When a neutral phosphorus vacancy defect in rock salt scandium phosphide (supercell size: 32 atoms) is calculated with DFT (PBEsol), the average displacement of first-nearest-neighbor atoms away from the defect site is 0.068 Å and the maximum host-atom displacement is 0.068 Å.